* CaCuPN in P4/nmm: OFR2 formation energy per atom -0.82 eV/atom
* wurtzite beryllia, +2% equibiaxial strain in (10-10), other strain components zero: DFT-r2SCAN mean distance to the closest neighbouring atom 1.655 Å, shortest Be–X distance (X in the first shell) 1.655 Å, first-shell Be bond distance (max.) 1.685 Å
* Ca₂LaTaO₆ (calcium lanthanum tantalum oxide) in R-3: DFT-HSE06 calculated energy gap 5.33 eV
* Cu₃PtCd₈ intermetallic in Pm-3m: DFT-HSE06 density of electronic states g(E) within roughly 0.4 eV on either side of the Fermi level 0.358 states/eV per atom, highest zone-center phonon frequency of the computed cell 159.7 cm⁻¹, E_mix (ref. PtCd₂ and CuCd₂, both Fm-3m) 7.266 meV per atom
* La₂N (lanthanum nitride) in P4/mmm, in the La₂O lattice: WC density of electronic states g(E) within roughly 0.2 eV on either side of the Fermi level 0.715 states/eV per atom, ⟨v_F⟩ 5.007 10⁵ m/s
* Mg2Pb2SnS5 in R3m, at 4 GPa: r²SCAN+SOC mean atomic volume 21.4 Å³ per atom
* Ti3PtSe8 in P-3m1: r²SCAN+rVV10 (remark: doubtful: it includes the strain energy of another functional's geometry) formation energy per atom -1.09 eV/atom
* YV₂Al₄ intermetallic in I4/mmm: DFT (LDA) density of electronic states g(E) within roughly 0.2 eV on either side of the Fermi level 0.609 states/eV per atom
* Zr₃IrCu₂Zn₃ intermetallic in P-62m: DFT-r2SCAN density of electronic states g(E) within roughly 0.2 eV on either side of the Fermi level 0.700 states/eV per atom
* Sc₂InYN₄ (scandium indium yttrium nitride) in R-3m: DFT (LDA) directional harmonic mean hole mass ⟨1/m_h*⟩⁻¹ 0.397 m_0
* Ba₃S₂Te in P-3m1, in the Pb₃S₂Te lattice: PET-OMAD-S (machine-learned potential) (remark: without LO-TO splitting) highest optical phonon frequency at Γ 271 cm⁻¹
* Cs₂HfCl₄Br₂ in I4/mmm: PET-OMAD-S (machine-learned potential) lowest zone-centre optic mode frequency (negative when imaginary) 31.47 cm⁻¹